Computed values

* AlGa7As8 in F-43m, Pb_Ga defect, chemically ordered alloy, 4a site, 4 As neighbors, mean bond length 2.46 Å: r2SCAN lead Bader net charge at a total defect charge of +1 0.60 e, lead Bader net charge at a total defect charge of 0 0.58 e